Simulation summary

Task: estimate the a collision-limit estimate on ωB97M(2)//PBE0-D3(BJ) result for the gas-phase reaction BMeF2 → BF2 + Me (remark: not checked against measurements).
Answer: log10 of an upper bound on the high-pressure rate constant in s⁻¹ at 200 °C -33.0, log10 of an upper bound on the high-pressure rate constant in s⁻¹ at 300 °C -24.0 and log10 of an upper bound on the high-pressure rate constant in s⁻¹ at 400 °C -17.8

Task: estimate the a collision-limit estimate on ωB97M-V//PBE0-D3(BJ) result for the gas-phase reaction Co(CO)3(NO) → Co(CO)2(NO) + CO (remark: not checked against measurements; the functionals disagree widely; spin-contaminated).
Answer: log10 of an upper bound on the high-pressure rate constant in s⁻¹ at 200 °C 5.8, log10 of an upper bound on the high-pressure rate constant in s⁻¹ at 300 °C 8.1 and log10 of an upper bound on the high-pressure rate constant in s⁻¹ at 400 °C 9.6

Task: estimate the a collision-limit estimate on ωB97M(2)//PBE0-D3(BJ) result for the gas-phase reaction Ti(NEtMe)(OMe)3 → Ti(NEtMe)(OMe)2 + OMe (remark: not checked against measurements).
Answer: log10 of an upper bound on the high-pressure rate constant in s⁻¹ at 200 °C -25.6, log10 of an upper bound on the high-pressure rate constant in s⁻¹ at 300 °C -17.8 and log10 of an upper bound on the high-pressure rate constant in s⁻¹ at 400 °C -12.3

Task: estimate the a collision-limit estimate on PBE0-D3(BJ) result for the gas-phase reaction SO2Cl2 → SO2Cl + Cl (remark: not checked against measurements).
Answer: log10 of an upper bound on the high-pressure rate constant in s⁻¹ at 200 °C -9.9, log10 of an upper bound on the high-pressure rate constant in s⁻¹ at 300 °C -5.1 and log10 of an upper bound on the high-pressure rate constant in s⁻¹ at 400 °C -1.8

Q: What does a collision-limit estimate on ωB97M-V//PBE0-D3(BJ) give for the gas-phase reaction NiCl2(NH2Me) → NiCl2 + MeNH2 (remark: not checked against measurements)?
A: The log10 of an upper bound on the high-pressure rate constant in s⁻¹ at 200 °C is 2.5, the log10 of an upper bound on the high-pressure rate constant in s⁻¹ at 300 °C is 5.0 and the log10 of an upper bound on the high-pressure rate constant in s⁻¹ at 400 °C is 6.7.

Task: estimate the a collision-limit estimate on ωB97M-V//PBE0-D3(BJ) result for the gas-phase reaction SbCl2(hmds) → SbCl2 + hmds (hmds: bis(trimethylsilyl)amido) (remark: not checked against measurements).
Answer: log10 of an upper bound on the high-pressure rate constant in s⁻¹ at 200 °C -12.6, log10 of an upper bound on the high-pressure rate constant in s⁻¹ at 300 °C -6.7 and log10 of an upper bound on the high-pressure rate constant in s⁻¹ at 400 °C -2.7

Task: estimate the a collision-limit estimate on ωB97M-V//PBE0-D3(BJ) result for the gas-phase reaction YCl2(NHMe) → YCl2 + NHMe (remark: not checked against measurements).
Answer: log10 of an upper bound on the high-pressure rate constant in s⁻¹ at 200 °C -24.8, log10 of an upper bound on the high-pressure rate constant in s⁻¹ at 300 °C -17.2 and log10 of an upper bound on the high-pressure rate constant in s⁻¹ at 400 °C -11.9

Q: What does a collision-limit estimate on r²SCAN-D4//PBE0-D3(BJ) give for the gas-phase reaction W(NtBu)2(NMe2)2 → W(NtBu)2(NMe2) + NMe2 (remark: not checked against measurements)?
A: The log10 of an upper bound on the high-pressure rate constant in s⁻¹ at 200 °C is -16.7, the log10 of an upper bound on the high-pressure rate constant in s⁻¹ at 300 °C is -10.2 and the log10 of an upper bound on the high-pressure rate constant in s⁻¹ at 400 °C is -5.7.

Task: estimate the a collision-limit estimate on CCSD(T)//PBE0-D3(BJ) result for the gas-phase reaction [ZnHEt]2 → 2 ZnHEt (remark: not checked against measurements).
Answer: log10 of an upper bound on the high-pressure rate constant in s⁻¹ at 200 °C 12.7

Task: estimate the a collision-limit estimate on PBE0-D3(BJ) result for the gas-phase reaction Ge(nPr)4 → Ge(nPr)3 + nPr (remark: not checked against measurements).
Answer: log10 of an upper bound on the high-pressure rate constant in s⁻¹ at 200 °C -13.0, log10 of an upper bound on the high-pressure rate constant in s⁻¹ at 300 °C -6.9 and log10 of an upper bound on the high-pressure rate constant in s⁻¹ at 400 °C -2.7

Q: What does a collision-limit estimate on CCSD(T)//PBE0-D3(BJ) give for the gas-phase reaction WF6(NH3) → WF6 + NH3 (remark: not checked against measurements)?
A: The log10 of an upper bound on the high-pressure rate constant in s⁻¹ at 200 °C is 12.9.

Q: What does a collision-limit estimate on r²SCAN-D4//PBE0-D3(BJ) give for the gas-phase reaction SiH3(tBu) → SiH3 + tBu (remark: not checked against measurements)?
A: The log10 of an upper bound on the high-pressure rate constant in s⁻¹ at 200 °C is -12.4, the log10 of an upper bound on the high-pressure rate constant in s⁻¹ at 300 °C is -6.8 and the log10 of an upper bound on the high-pressure rate constant in s⁻¹ at 400 °C is -3.0.

Task: estimate the a collision-limit estimate on ωB97M-V//PBE0-D3(BJ) result for the gas-phase reaction TeF → Te + F (remark: not checked against measurements; spin-orbit coupling is treated only roughly).
Answer: log10 of an upper bound on the high-pressure rate constant in s⁻¹ at 200 °C -22.8, log10 of an upper bound on the high-pressure rate constant in s⁻¹ at 300 °C -16.2 and log10 of an upper bound on the high-pressure rate constant in s⁻¹ at 400 °C -11.5

Q: What does a collision-limit estimate on CCSD(T)//PBE0-D3(BJ) give for the gas-phase reaction SiCl → Si + Cl (remark: not checked against measurements)?
A: The log10 of an upper bound on the high-pressure rate constant in s⁻¹ at 200 °C is -30.7, the log10 of an upper bound on the high-pressure rate constant in s⁻¹ at 300 °C is -22.7 and the log10 of an upper bound on the high-pressure rate constant in s⁻¹ at 400 °C is -17.1.

Task: estimate the a collision-limit estimate on ωB97M-V//PBE0-D3(BJ) result for the gas-phase reaction Ge(NEt2)2 → Ge(NEt2) + NEt2 (remark: not checked against measurements).
Answer: log10 of an upper bound on the high-pressure rate constant in s⁻¹ at 200 °C -10.0, log10 of an upper bound on the high-pressure rate constant in s⁻¹ at 300 °C -4.7 and log10 of an upper bound on the high-pressure rate constant in s⁻¹ at 400 °C -1.0

Task: estimate the a collision-limit estimate on r²SCAN-D4//PBE0-D3(BJ) result for the gas-phase reaction GaCl2I → GaCl2 + I (remark: not checked against measurements).
Answer: log10 of an upper bound on the high-pressure rate constant in s⁻¹ at 200 °C -13.6, log10 of an upper bound on the high-pressure rate constant in s⁻¹ at 300 °C -8.3 and log10 of an upper bound on the high-pressure rate constant in s⁻¹ at 400 °C -4.6